Computed values

| crystal | functional | result |
|---|---|---|
| Ru(11-23) GB with B_i at site 1 | r2SCAN (CP2K, on a learned potential's structure) | specific resistance 0.6821 fΩ m² |
| N hopping along Ge(for Si⁰)-Ge(for Si¹⁺)-PH(for O) at a Si(111)/SiO2 interface, model A (entry 19: Si-Si 2.30 Å, Si-O-Si 135°) | r2SCAN (VASP, relaxed, mesh: 3) | formation energy relative to the atom in crystalline Si -0.27 eV; migration barrier 1.86 eV |